Computed values

r²SCAN+rVV10 gives an O atom (in a molecule with no bond to the surface; bonded to C; accepting 2 H bonds from O) of intact adsorbed MeCHO on OH-terminated amorphous SiO2 (4.1 OH nm⁻²) (0.69 nm⁻² coverage) (remark: one small patch, and a learned potential made the glass; the surface is metastable, as it has a lower form; at best metastable, as a reacted form is lower) a bond length O-C of 1.22 Å, a shortest hydrogen-bond length from H to its acceptor (accepted from O) of 1.72 Å and a height above the adsorbate-free surface's top heavy atom of -0.4 Å.